Calculated properties

crystal  symmetry  system  functional  remark  result
Cr2Rh3(001) surface  I4/mmm, tetragonal  9.1 Å film  r²SCAN  -  density of electronic states g(E) within roughly 0.2 eV on either side of the Fermi level 1.139 states/eV per atom
NbSe5  Cmcm  sheet, 2 layers  BEEF-vdW  -  density of electronic states g(E) within roughly 0.2 eV on either side of the Fermi level 0.324 states/eV per atom
IrPt2(10-10) surface  P-3m1, trigonal  12.0 Å film  r2SCAN+SOC  -  WF 5.5 eV
Ru8PbB9  R3m, rhombohedral  far pair  vdW-DF3-opt1  -  density of electronic states g(E) within roughly 0.4 eV on either side of the Fermi level 0.321 states/eV per atom
LiO3(010) surface  Imm2, orthorhombic  5.0 Å film  HSE06  doubtful: it includes the strain energy of another functional's geometry  surface energy γ 0.3 J m-2
MoGe2O6  C2/c, monoclinic  -  LDA  doubtful: the run may have ended in a false, metastable or unconverged electronic or spin state  net spin moment 0.0 μB/atom
Ac2Cu2O5  C2/m, monoclinic  -  HSE06  -  calculated energy band gap 0.0 eV
Be2Zr  P6/mmm, hexagonal  -  r2SCAN+D3(BJ)  -  density of electronic states g(E) within roughly 0.2 eV on either side of the Fermi level 0.565 states/eV per atom; average Fermi velocity 4.633 10⁵ m/s
YCu2Al3  P6/mmm, hexagonal  substitutional mercury impurity at the aluminum site (Hg(Al)), 1 in 18  LDA  -  density of electronic states g(E) within roughly 0.4 eV on either side of the Fermi level 0.271 states/eV per atom
MnCo4  I4/m, tetragonal  -  HISS  -  calculated energy band gap 0.0 eV
Ba2Zn(110) surface  I4/mmm, tetragonal  14.3 Å film  PBEsol  -  surface energy γ 0.4 J m-2
BaTeI  Immm  (010) surface, 16.2 Å film  r²SCAN  -  conduction band minimum below the vacuum level 3.6 eV
AgCd2InSe4  I-42m, tetragonal  substitutional gold impurity at the silver site (Au(Ag)), 1 in 4  PBEsol  -  substitutional energy 0.5 eV
MnCu4In  P63mc, hexagonal  neutral indium-on-copper antisite defect (In(Cu)) (site 2 of 2), 36-atom cell  r²SCAN  -  density of electronic states g(E) within roughly 0.4 eV on either side of the Fermi level 0.258 states/eV per atom; spin polarization around the Fermi energy 9.22 %; net spin magnetisation per cell 26.71 Bohr magnetons; largest local magnetic moment (spin contribution) 4.298 Bohr magnetons
Ni2CuTe2S4  Cm, monoclinic  -  r2SCAN+D3(BJ)  -  average bond length from Te to its 3 closest atoms 2.541 Å; average bond length from S to its 3 closest atoms 2.333 Å
BaMnP2S8  P-3, trigonal  -  r2SCAN+rVV10  -  ΔHf -0.9 eV per atom